At the PBEsol level, a (001) slab of ZrCuGe in P4/nmm (6.7 Å slab) shows a surface energy per unit area of 2.09 J m⁻².
At the MACE-MPA-0 (machine-learned potential) level, VAl5 in P6_322 shows a C44 of 57.92 GPa, a VRH Poisson's ratio of 0.271, a polycrystalline longitudinal sound velocity of 7.273 km/s, an isotropic aggregate V_S of 4.079 km/s and an elastic-constant Debye temperature T_D of 548.1 K.
According to r²SCAN+SOC, neutral V_Ba in Ba2SrPd9 in C2/m (36-atom supercell, elemental reference states) (remark: doubtful: it includes the strain energy of another functional's geometry) has a defect formation enthalpy ΔH_f of 2.86 eV.
At the B3LYP level, SiO2 in Ibam shows a calculated widest band gap in the vicinity of the Fermi level of 7.781 eV and a calculated occupied-unoccupied gap of 7.781 eV. As measured, SiO2 (phase not stated) has a band gap of 8.8 eV.
At the PET-OMAD-S+D3(BJ) (machine-learned potential) level, the (100) surface of YAgS2 in C2/m (13.0 Å film) shows a surface energy per unit area of 0.69 J m⁻².
According to r2SCAN, Fe2Se2S in C2 has an enthalpy of formation of -0.20 eV/atom.
At the HSE06 level, a thin (101)-oriented layer of Mg2HfZn3 (~12 Å thick ({310} of the parent cubic lattice)) shows a DOS within ~0.2 eV of E_F of 0.429 states/eV per atom.
According to PBEsol, CsK2HSe2O8 in Cm (remark: doubtful: the cell and its end members may not have kept one structure) has a mixing enthalpy with respect to C2/m Cs3HSe2O8 and C2/m K3HSe2O8 of 8.250 meV/atom.
At the HSEsol level, a (100) slab of Sn4GeTe5 in I4 (14.7 Å slab) (remark: doubtful: the k-mesh, or the interpolation on it, may be too coarse) shows a calculated band gap of 0.85 eV.
According to SG4, a (11-20) film of CaNiSi2 (about 8 Å thick (on the ordered crystal's own axes), with La for the outermost Ca) has a calculated band gap of 0.00 eV.
According to PBEsol, neutral V_K (14-fold site) in K3Cu3P2 in R-3m (simulation box of 32 atoms) has a calculated widest band gap in the vicinity of the Fermi level of 1.301 eV and a calculated occupied-unoccupied gap of 0.000 eV.
At the PET-OMat-S (machine-learned potential) level, La3LuCr4C2Si4 in Amm2 shows an isotropic aggregate V_S of 3.037 km/s and an elastic-constant Debye temperature T_D of 381.5 K.